Calculated properties

HCOO adsorbed on Ru(0001) precovered with 1.9 chd per nm², 1.59 nm² cell, chd: 1,3-cyclohexadiene; r2SCAN+rVV10//rev-vdW-DF2 (remark: the same calculation in rev-vdW-DF2 missed its lab check on clean surfaces); formation energy (against H2O(g), CH4(g) and H2(g)) 0.62 eV
gaseous InH2Me, name: dihydrido(methyl)indium; binary-encounter-Bethe (BEB) theory on G0W0 levels//ωB97X-D3(BJ) (remark: this method missed its lab check); peak total electron-impact ionization cross section 8.66 Å²
substitutional Rh on the Si site 3.5 Å below the Ni-terminated δ-Ni2Si(100) surface, axis convention b < a < c; rev-vdW-DF2; height of Rh above the clean surface's top atoms -3.78 Å; displacement of Rh from the lattice site 0.26 Å; distance from Rh to the nearest Ni 2.41 Å; distance from Rh to the nearest Si 2.62 Å; Bader charge of Rh -0.33 e; largest displacement of a host atom 0.29 Å
amorphous Hf0.5Zr0.5O2/amorphous SiO2 heterostructure, O atom (bonded to 3 Zr at 2.06 to 2.13 Å; 3.1 Å from the defect's centre; 5.5 Å into the amorphous Hf0.5Zr0.5O2 from the interface) at interstitial H (charge -2; spin moment 1 μB; 4.5 Å into the amorphous Hf0.5Zr0.5O2 from the interface) in a stack; HSE06 ΔSCF (remark: atoms' shifts narrowly missed their lab check; one small model of the interface; the mean of any spin-split line; includes a wider rearrangement of the stack); core-level O 1s binding-energy shift (relative to the mean line inside the amorphous Hf0.5Zr0.5O2 without the defect) -0.54 eV
amorphous In-Ga-Zn oxide (In:Ga:Zn = 2:3:1), O atom (of a hydroxyl; neighbours Ga at 2.05 Å (which has 6 O), Ga at 2.12 Å (5 O), In at 2.25 Å (5 O); H at 0.972 Å; 0.97 Å from the defect) at an O vacancy holding two H (charge +2; as one H on metal and a hydroxyl; the missing O was bonded to 2 In and 2 Ga; nearest metals Ga at 1.9 Å, Ga at 2.4 Å, In at 2.5 Å, In at 3.0 Å and In at 3.4 Å); r2SCAN (remark: such values missed their lab check; a learned potential made the glass); quadrupole coupling C_Q of ¹⁷O -5.23 MHz; field-gradient asymmetry η 0.57
anatase TiO2 (space group I4_1/amd, #141), Al–Y defect pair (Al_Ti–Y_Ti), charge -1, spin 1/2, about Cs symmetry, nucleus: O with 3 Ti at 1.92 to 2.00 Å, 2.69 Å from the atom with the most spin, mean of 2 alike; HSE06 (remark: this charge is never the stable one); isotropic ¹⁷O hyperfine coupling a -8.89 MHz; axial ¹⁷O hyperfine coupling b (A∥ = a + 2b) -5.79 MHz; net spin on the atom (in its Voronoi cell) 0.032 electrons; net s spin on the atom (in its PAW sphere) 0.001 electrons; net p spin on the atom (in its PAW sphere) 0.029 electrons
a-Si2N2O with NH2, OH and NH surface densities of 1.7, 3.4 and 3.4 nm⁻², band of the Si-O stretch of OH bonded to Si (the higher in wavenumber of 2 such; 3 modes per cell), supercell cross-section 1.2 nm²; PBEsol (remark: such values missed their lab check in r2SCAN+rVV10; one small patch, and a learned potential made the glass); harmonic wavenumber (intensity-weighted mean) 937 cm-1
excess oxygen atom in a-Ru50Zr50, average over simulation cells, without tunneling correction; RPBE + harmonic transition-state theory on rescaled r2SCAN geometries and vibrations (remark: not checked against measurements; a most stable site has a host atom moved to another place, and a lower one may have been missed; for H in metallic glasses such barriers are mostly above the measured ones; a learned potential made the glass; may be off by several orders of magnitude); log10 of the diffusivity in m²/s (25 °C) -39.1; log10 of the diffusivity in m²/s (100 °C) -32.6; log10 of the diffusivity in m²/s (400 °C) -21.1
amorphous Ga-Zn oxide (Ga:Zn = 1:1), Zn atom (with a share of the trapped electrons; neighbours O at 1.97, 1.99 and 2.05 Å; nearest metal Ga at 2.34 Å; 2.59 Å from the defect) at interstitial H (charge -1; as a hydroxyl; nearest metals Zn at 2.5 Å, Zn at 2.6 Å, Zn at 3.0 Å, Ga at 3.0 Å and Zn at 3.2 Å); r2SCAN (remark: not checked against measurements; a learned potential made the glass; metals trap two of the electrons; without the cell's charged background, about 0.2 eV higher per unit of positive charge; with the core hole its sign may differ); initial-state Zn 1s binding-energy shift (relative to its element's mean in the defect-free film) 0.63 eV; initial-state Zn 1s binding-energy shift (relative to the same atom without the defect) 0.60 eV
sublimation 1/2 Ba2(C9H19N4)4(s) → BaC18H38N8(g) (C9H19N4 has SMILES CC(=CC(C)=NN(C)C)[N-]N(C)C), molecular crystal, space group P-1, Z = 1 in the primitive cell; r2SCAN+rVV10//rev-vdW-DF2 (remark: the same calculation in rev-vdW-DF2 missed its lab check on differences between like compounds); static sublimation energy (no vibrations) 207.1 kJ/mol; sublimation enthalpy at 298 K 200.5 kJ/mol
Si(001) with an overlayer of SiO2, O atom (bonded to 2 Si at 1.60 to 1.66 Å with an angle of 136°; 3.4 Å from the defect's centre; 0.6 Å into the Si from the interface) at a Si dangling bond (backed by three Si, a model of the Pb1 centre) with As in place of the Si (charge 0; 0.5 Å into the Si from the interface) in a stack; HSE06 (remark: one small model of the interface); intrinsic-atomic-orbital (IAO) charge of O (ground state) -0.90 e
reaction AlCpCl* → Al(Cp)* + Cl* on Al/Ru-terminated RuAl(110); harmonic transition-state theory on r2SCAN+rVV10//rev-vdW-DF2 (remark: the same calculation in rev-vdW-DF2 missed its lab check on barriers; an adsorbate's ring lies on the surface, and has nearly left its metal; the slab's lower magnetic state isn't used); log10 of the forward rate constant in s⁻¹ (200 °C) 7.3; log10 of the forward rate constant in s⁻¹ (300 °C) 8.1; log10 of the forward rate constant in s⁻¹ (400 °C) 8.7; log10 of the backward rate constant in s⁻¹ (300 °C, per site at unit coverages) 12.5
individual manganese atom adsorbed on the (110) surface of copper under an equibiaxial compressive strain of 3%; transition-state theory on PBEsol with r2SCAN+rVV10's prefactor (remark: not checked against measurements; only a scale, as the barrier is under 3 kT); rate per path of hopping in the easiest direction (400 °C) 1e+11 s⁻¹
cubic ordered In0.25Al0.75P (space group P-43m, #215), Fe on the In site (Fe_In), chemically ordered alloy; r2SCAN with HSE06 band edges (remark: this method missed its lab check on levels); zero phonon line (hole capture at charge -1) 1.40 eV; relaxation energy (hole capture at charge -1) 0.11 eV; emission width at 300 K (hole capture at charge -1) 0.17 eV
As at the Ga site near the In0.5Ga0.5As(110) interface with Al2O3 on top, d = 9.1 Å from interface 2 into In0.5Ga0.5As, bottom (110) face of In0.5Ga0.5As facing Al2O3, 4-fold As coordination; r2SCAN (remark: one site in one model; the same calculation in HSE06 missed its lab check); effective correlation energy U (charge +1) 0.36 eV; effective correlation energy U (charge 0) 0.95 eV
low-cristobalite SiO2(101) (single-silanol coverage: 4.9 nm⁻²), band of the O-H stretch of OH bonded to Hf (the lower in wavenumber of 2 such; one mode per cell) at the reacting site after the step Hf-O-H* + SiMe3(NMe2) → Hf-O-SiMe3* + HNMe2 (earlier: HfCl4 binds at O-H and loses Cl as HCl, then H2O replaces the grafted group's Cl with OH, releasing HCl (three times)), supercell cross-section 1.6 nm²; rev-vdW-DF2 (remark: such values missed their lab check in r2SCAN+rVV10; another conformer than in r2SCAN+rVV10; the product may have lower forms); harmonic wavenumber 3687 cm-1
zinc-blende GaAs (space group F-43m), C on As's site next to Se on As's site, in its lowest form at each charge; r2SCAN; relaxation volume (charge 0) -24.1 Å³; slope of the formation energy with tensile biaxial strain in the (001) plane (charge 0, minimum over orientations) 117 meV/%; slope of the formation energy with tensile biaxial strain in the (001) plane (charge 0, maximum over orientations) 129 meV/%; slope of the formation energy with tensile strain under uniaxial stress along [110] (charge 0, minimum over orientations) 51 meV/%; slope of the formation energy with tensile strain under uniaxial stress along [110] (charge 0, maximum over orientations) 66 meV/%
O interstitial near the amorphous HfO2/amorphous SiO2 interface, z = 4.0 Å into a-SiO2 (z = 0 at interface 1), nearest bonded atoms 2 O at q = +2 and 3 Hf at q = -2; r2SCAN (remark: one site in one model; a metastable level in HSE06; the defect moves or rebonds away from this site; its depth differs with its charge; the same calculation in HSE06 missed its lab check); transition level above valence band of amorphous HfO2 (0/-1) 0.87 eV
wurtzite AlN, Si–N defect pair (Si_Al–N_i), charge 0, Cs symmetry, local vibrational mode: the 2nd highest of 2; RPBE at r2SCAN's lattice (remark: may lie within the host's longitudinal optical band); harmonic wavenumber 892 cm-1
gas-phase BH3 addition to Nb((CH3)3CN)(N(CH3)2)3 forming NbH(BH2NC(CH3)3)(N(CH3)2)3; transition-state theory with Eckart tunneling on PBE0-D3(BJ)//ωB97X-D3(BJ) (remark: not checked against measurements; in ωB97M-V at 300 °C it's limited by collisions, so only an upper bound; part of the path wasn't followed, so the barrier may be higher; a lower saddle may exist; overstated, as the saddle lies below the reactants; may be far slower at low pressure; the pair may be trapped as a complex); log10 of the rate constant in cm³ molecule⁻¹ s⁻¹ (100 °C, high-pressure limit) -9.2; log10 of the rate constant in cm³ molecule⁻¹ s⁻¹ (200 °C, high-pressure limit) -9.2; log10 of the rate constant in cm³ molecule⁻¹ s⁻¹ (300 °C, high-pressure limit) -9.1; log10 of the rate constant in cm³ molecule⁻¹ s⁻¹ (400 °C, high-pressure limit) -9.1
N on O's site near the interface of amorphous HfO2 on amorphous In3GaZn2O8, 0.5 Å into the amorphous HfO2 from interface 1, at a site bonded to 2 Hf + 1 In + 1 Zn; TASK (remark: one site in one model; one charge is only metastable; includes a wider rearrangement of the stack; not converged with the cell's size; the same calculation in HSE06 missed its lab check); transition level above valence band of amorphous In3GaZn2O8 (+3/+2) -0.42 eV
Ta2Si (space group I4/mcm), free-standing 0.85 nm diameter [001] nanowire, 18 atoms per repeat, as Ta12Si6; PBEsol on rescaled r2SCAN geometries (remark: this method missed its lab check on elements' work functions); work function 3.96 eV
zinc-blende AlP (space group F-43m), Ta on Al's site, charge +2; HSE06 (partly with r2SCAN force constants) + T-matrix (remark: not checked against measurements; the defect's scattering is probably a little low; a charged defect's resonance can depend on the cell's size; from a small supercell, whose images affect the defect strongly); lowest resonant phonon-scattering frequency (sharp or broad, from the scattering phase shifts) 2.3 THz
bare Ir(111), ordered monolayer of C6H6O (R-OH → RO* + ½ H2, R = phenyl); optB88-vdW on rev-vdW-DF2 geometries (remark: this kind of calculation missed its lab check; at one density or more, a ring has leant over, and binds through its carbons); packing density with the lowest energy per molecule (out of 3.93, 4.49 and 5.24) 3.93 molecules/nm²